Calculated properties

When the gas-phase dissociative electron attachment e⁻ + (SiMe2OMe)2O → CH3Si(O)(CH3)OSi(CH3)2OCH3 + CH3⁻ (parent molecule: 1,3-dimethoxytetramethyldisiloxane) is calculated with ωB97M-V//ωB97X-D3(BJ) (remark: not checked against measurements), the Eth (thermochemical, 0 K) is 3.92 eV.

When the electron-induced heterolytic cleavage LuOF → LuF⁺ + O⁻ in the gas phase is calculated with PBE0-D3(BJ)//ωB97X-D3(BJ) (remark: not checked against measurements), the Eth (thermochemical, 0 K) is 10.77 eV.

We ran CCSD(T)//ωB97X-D3(BJ) on the gas-phase dissociative electron attachment e⁻ + InCl(OiPr) → InCl + OiPr⁻ (remark: not checked against measurements) and found that its Eth (thermochemical, 0 K) is -0.65 eV.

When the gas-phase DEA channel GaCl2(NH3) + e⁻ → GaCl(NH3)⁻ (as loosely bound fragments) + Cl is calculated with r2SCAN-D4//ωB97X-D3(BJ) (remark: not checked against measurements), the Eth (thermochemical, 0 K) is 2.66 eV.

When the dissociative (e,2e) reaction of gas-phase IrOCl2 leading to neutral IrOCl and the Cl⁺ ion is calculated with PBE0-D3(BJ)//ωB97X-D3(BJ) (remark: not checked against measurements), the Eth (thermochemical, 0 K) is 16.15 eV.

We ran r2SCAN-D4//ωB97X-D3(BJ) on the gas-phase dissociative ionization e⁻ + GeHMeCl2 → GeHCl2⁺ + CH3 + 2 e⁻ (remark: not checked against measurements) and found that its Eth (thermochemical, 0 K) is 11.38 eV.

When the gas-phase dissociative ionization e⁻ + AlH(NMe2) → AlH⁺ + NMe2 + 2 e⁻ is calculated with B2GP-PLYP-D3(BJ)//ωB97X-D3(BJ) (remark: not checked against measurements), the Eth (thermochemical, 0 K) is 10.66 eV.

When the gas-phase dissociative electron attachment e⁻ + Ir(Me-amd)(C2H4) → Ir(C2H4) + Me-amd⁻ (Me-amd: N,N'-dimethylacetamidinato) is calculated with r2SCAN-D4//ωB97X-D3(BJ) (remark: not checked against measurements), the Eth (thermochemical, 0 K) is 2.01 eV.

When the gas-phase dissociative electron attachment e⁻ + SnMe2Cl2 → SnMeCl2 + CH3⁻ is calculated with CCSD(T)//ωB97X-D3(BJ) (remark: not checked against measurements), the Eth (thermochemical, 0 K) is 2.90 eV.

When the gas-phase dissociative ionization e⁻ + SnMe2(iPr) → SnMe2⁺ + iPr + 2 e⁻ is calculated with B2GP-PLYP-D3(BJ)//ωB97X-D3(BJ) (remark: not checked against measurements), the Eth (thermochemical, 0 K) is 8.97 eV.

We ran CCSD(T)//ωB97X-D3(BJ) on the gas-phase DEA reaction Si(CF3)F + e⁻ → Si(CF3)⁻ + F (remark: not checked against measurements) and found that its Eth (thermochemical, 0 K) is 4.36 eV.

When the gas-phase dissociative ionization e⁻ + SiH2(OMe2) → SiH(OMe2)⁺ + H + 2 e⁻ is calculated with r2SCAN-D4//ωB97X-D3(BJ) (remark: not checked against measurements), the Eth (thermochemical, 0 K) is 9.30 eV.

When the gas-phase dissociative ionization e⁻ + TiMeF3 → TiMeF2⁺ + F + 2 e⁻ is calculated with B2GP-PLYP-D3(BJ)//ωB97X-D3(BJ) (remark: not checked against measurements), the Eth (thermochemical, 0 K) is 14.39 eV.

When the gas-phase dissociative electron attachment e⁻ + ZnH(hmds) → ZnH + hmds⁻ (hmds: bis(trimethylsilyl)amido) is calculated with ωB97M-V//ωB97X-D3(BJ) (remark: not checked against measurements), the Eth (thermochemical, 0 K) is 1.43 eV.

We ran PBE0-D3(BJ)//ωB97X-D3(BJ) on the gas-phase dissociative electron attachment e⁻ + Mo(NtBu)2H2 → Mo(NtBu)H2 + NtBu⁻ (remark: not checked against measurements; the double hybrid and the other functionals disagree) and found that its Eth (thermochemical, 0 K) is 4.71 eV.

When dissociative electron ionisation of isolated CHF2OCH3 (products: CHF2O, CH3⁺, 2 e⁻) (parent molecule: difluoromethyl methyl ether) is calculated with CCSD(T)//ωB97X-D3(BJ), the Eth (thermochemical, 0 K) is 13.73 eV.

When the gas-phase dissociative electron attachment e⁻ + Bi(OtBu)3 → Bi(OtBu)2 + OtBu⁻ is calculated with B2GP-PLYP-D3(BJ)//ωB97X-D3(BJ) (remark: not checked against measurements), the Eth (thermochemical, 0 K) is 1.11 eV.

We ran B2GP-PLYP-D3(BJ)//ωB97X-D3(BJ) on the gas-phase dissociative electron attachment e⁻ + SiCl(NHMe) → SiCl + NHMe⁻ (remark: not checked against measurements) and found that its Eth (thermochemical, 0 K) is 3.91 eV.

When the gas-phase ion-pair formation e⁻ + SOF → SO⁺ + F⁻ + e⁻ is calculated with B2GP-PLYP-D3(BJ)//ωB97X-D3(BJ) (remark: not checked against measurements), the Eth (thermochemical, 0 K) is 10.50 eV.

We ran ωB97M-V//ωB97X-D3(BJ) on the gas-phase dissociative electron attachment e⁻ + HfCl → Hf + Cl⁻ (remark: not checked against measurements; an atom's spin-orbit lowering may be too small) and found that its Eth (thermochemical, 0 K) is 1.49 eV.

When the gas-phase dissociative electron attachment e⁻ + SiCl3(Me-amd) → SiCl2(Me-amd)⁻ (rearranged) + Cl (Me-amd: N,N'-dimethylacetamidinato) is calculated with B2GP-PLYP-D3(BJ)//ωB97X-D3(BJ) (remark: not checked against measurements), the Eth (thermochemical, 0 K) is 2.47 eV.

We ran r2SCAN-D4//ωB97X-D3(BJ) on the gas-phase dissociative electron attachment e⁻ + La(OMe) → La + OCH3⁻ (remark: not checked against measurements; an atom's spin-orbit lowering may be too small) and found that its Eth (thermochemical, 0 K) is 3.27 eV.

When the gas-phase dissociative ionization e⁻ + Ta(tBu)Cl4 → TaCl4 + tBu⁺ + 2 e⁻ is calculated with PBE0-D3(BJ)//ωB97X-D3(BJ) (remark: not checked against measurements), the Eth (thermochemical, 0 K) is 8.54 eV.

We ran r2SCAN-D4//ωB97X-D3(BJ) on the electron-induced heterolytic cleavage SeCl2 → SeCl⁺ + Cl⁻ in the gas phase (remark: not checked against measurements) and found that its Eth (thermochemical, 0 K) is 8.18 eV.